Calculated properties

When gaseous NCl (name: nitrogen monochloride) is calculated with B2GP-PLYP-D3(BJ)//ωB97X-D3(BJ) (remark: not checked against measurements; spin-contaminated), the vertical ionisation energy (VIE) is 11.25 eV.
We ran PBEsol ΔSCF on HSE06 geometries on an O atom (bonded to 2 Si at 1.63 to 1.67 Å with an angle of 127°; 3.2 Å from the defect's centre; 0.9 Å into the amorphous SiO2 from the interface) at a Si dangling bond (backed by two Si and one Ge) (charge 0; spin moment 1 μB; 0.9 Å into the Si0.75Ge0.25 from the interface) in a stack of SiO2 on the (110) surface of Si0.75Ge0.25 constrained in plane to the silicon lattice (remark: atoms' shifts narrowly missed their lab check; one small model of the interface) and found that its oxygen 1s chemical shift excluding final-state screening, referred to the average photoemission line inside the amorphous SiO2 film without the defect is 0.02 eV and its final-state contribution to the O 1s core-level shift relative to the mean line inside defect-free amorphous SiO2 is -1.10 eV.
We ran transition-state theory on r²SCAN+rVV10 on RuO4 adsorbed on a full inhibitor layer of butanethiol (bound by BuSH → C4H9S* + ½ H2; 5.6 per nm²) on clean (100) surface of TiN (1.78 nm² cell) (remark: not checked against measurements; the reference layer relaxed to a lower form; with estimated vibrations) and found that its Arrhenius E_des for intact molecular desorption at 250 °C is 0.49 eV, its log10(ν_des / s⁻¹) for desorption of the intact molecule at 250 °C is 15.4, its decadic logarithm of the molecular desorption rate constant in s⁻¹ at 150 °C is 9.5, its decadic logarithm of the molecular desorption rate constant in s⁻¹ at 250 °C is 10.7 and its decadic logarithm of the molecular desorption rate constant in s⁻¹ at 350 °C is 11.4.
When an In atom (bonded to 4 O; to 5 O without the defect; 3.93 Å from the defect) at interstitial H (charge -1; as a hydroxyl; nearest metals Ga at 2.3 Å, Ga at 2.4 Å, Zn at 2.4 Å, In at 2.6 Å and Zn at 2.7 Å) in non-crystalline InGaZnO4 is calculated with LAK on r²SCAN geometries (remark: such values missed their lab check, which had only other elements; a learned potential made the glass; it may ionize in a larger cell; metals trap two of the electrons, and in HSE06 such forms are almost never as stable as charge +1; includes a lasting rearrangement of the glass; the sign means little, as η is near 1), the C_Q(¹¹⁵In) is -44 MHz.
We ran optB88-vdW//rev-vdW-DF2 on Ni(acac)2 adsorbed on Ni(111) (acac: acetylacetonate) (remark: the same calculation in rev-vdW-DF2 missed its lab check on binding energies) and found that its G_ads (harmonic), 10 Pa, 200 °C is -0.60 eV, its G_ads (harmonic), 10 Pa, 300 °C is -0.25 eV and its G_ads (harmonic), 10 Pa, 400 °C is 0.09 eV.
We ran HSE06 on interstitial H near the interface of monoclinic HfO2(001) on amorphous SiO2 (0.5 Å into the amorphous SiO2 from interface 1, bonded to 1 O at charge +1, bonded to 2 Hf at charge -1) (remark: one site in one model; its depth differs with its charge; this method missed its lab check) and found that its E(+1/-1) − E_v, m-HfO2 is 4.30 eV, its depth of the (+1/-1) transition level below the m-HfO2 conduction-band edge is 1.38 eV, its +1/-1 CTL referenced to the VBM of amorphous SiO2 is 4.84 eV and its separation between the amorphous SiO2 conduction-band edge and the +1/-1 trap level, E_C − E_t is 2.63 eV.
When a vacancy of C next to interstitial H in C (Fd-3m) (charge -2, spin 1/2, about Cs symmetry, nucleus: C with 1 H at 1.10 Å and 3 C at 1.51 to 1.52 Å, 2.71 Å from the atom with the most spin) is calculated with PBEsol on HSE06 geometries, the isotropic ¹³C hyperfine coupling constant is -5.31 MHz, the ¹³C anisotropic hyperfine parameter b (A∥ = a + 2b) is -0.59 MHz and the local spin population from Voronoi analysis is 0.001 electrons.
When a Ga atom (bonded to 5 O at 1.87 to 2.02 Å; 1.1 Å into the amorphous InGaZnO4 from the interface) in a stack of amorphous SiO2 on amorphous InGaZnO4 (model 2) is calculated with PBEsol ΔSCF on HSE06 geometries (remark: atoms' shifts narrowly missed their lab check; one small model of the interface), the Ga 2p binding energy shift relative to the average inside the amorphous InGaZnO4 is 0.01 eV, the initial-state Ga 2p core-level shift with respect to the average line position inside the a-InGaZnO4 is -0.17 eV and the final-state (relaxation) component of the Ga 2p chemical shift referenced to the mean peak position inside the amorphous InGaZnO4 is 0.18 eV.
We ran harmonic transition-state theory on optB88-vdW//rev-vdW-DF2 on the reaction cyclo[C(CH3)(O)CHCHCHCH]* → (MeCp)* + O* on Rh(111) (remark: the same calculation in rev-vdW-DF2 missed its lab check on barriers) and found that its log10 k_fwd (s⁻¹) at 200 °C is 8.4, its log10 k_fwd (s⁻¹) at 300 °C is 9.2, its log10 k_fwd (s⁻¹) at 400 °C is 9.8 and its common logarithm of the rate constant of the back reaction in s⁻¹ per site, at 300 °C and unit coverages is 0.6.
When the electron-induced dipolar dissociation of gaseous TaHF into H⁻ and TaF⁺ is calculated with r²SCAN-D4//ωB97X-D3(BJ) (remark: not checked against measurements; a ground state's spin is unsure), the E_th (thermochemical, 0 K) is 9.76 eV.
When (Ga + Ta)-doped rutile TiO2 (8-f.u. cell, Ti sites substituted with 3 Ga and 3 Ta) (one quasi-random cell, stress-free, space group Imm2, the ideal rutile cell's axes a ≤ b, single domain at 0 K and fixed strain) is calculated with LDA (remark: the same calculation in r2SCAN+rVV10 missed its lab check; undoped rutile TiO2 comes out much too soft), the Tr(ε_static)/3 is 44.4, the static dielectric constant along a is 51.1, the static relative permittivity along the b axis is 51.1 and the static permittivity parallel to the c axis is 31.1.
When an O atom (bonded to 3 In at 2.06 to 2.08 Å) in amorphous phase of In-Ga-Zn-O with 5:1:3 cation stoichiometry (defect-free, quenched sample 3) is calculated with r²SCAN (remark: such values missed their lab check; a learned potential made the glass), the ¹⁷O QCC (C_Q) is 4.73 MHz and the EFG asymmetry parameter η is 0.30.
We ran r²SCAN on manganese interstitial migration in rutile GeO2 (P42/mnm) (path: the lowest for long-range travel along one line, charge +3) (remark: not checked against measurements) and found that its migration energy barrier is 0.66 eV and its volume of migration, defined as +∂E_m/∂p is 1.3 Å3.
We ran transition-state theory on optB88-vdW//r²SCAN+rVV10 (no better than guessing on published processes) on the initial uptake of tricarbonyl(trimethylenemethane)ruthenium after the inhibitor aniline (100 Pa; a layer with a one-molecule gap in each cell wherever it stays) on Ru(0001) (clean) vs. a-Al2O3 (7.2 OH nm⁻²) (precursor at 10 Pa) (remark: r2SCAN+rVV10 missed its lab check on sticking probabilities; first steps on ideal surfaces, not a film's selectivity; one patch of a glass that a learned potential made; the limits are for a further step that takes 1 s or no time; the slab has a lower form; this approach missed its lab check on selectivity; uptake on Ru(0001) may be too high) and found that its lower bound on the base-10 logarithm of the uptake rate on Ru(0001) relative to Al2O3 at 150 °C is 6.6 and its upper limit of the common logarithm of the uptake rate on Ru(0001) divided by that on Al2O3, 150 °C is 9.9.
When the V + Ru system (two neutral atoms in free space) (lowest electronic state found, relative to the separate atoms) is calculated with scalar-relativistic MP2 (remark: not checked against measurements; less sure, as one determinant describes the pair poorly; far from CCSD(T), as second order isn't enough), the interatomic potential at 1.4 Å is 0.150 eV and the interatomic potential at 1.6 Å is -7.820 eV.
When gallium replacing silicon (Ga_Si) in CoSi2 (Fm-3m) is calculated with RPBE + defect scattering theory (remark: not checked against measurements), the dρ_0/dc (c → 0) is 1.42 μΩ cm per at.%.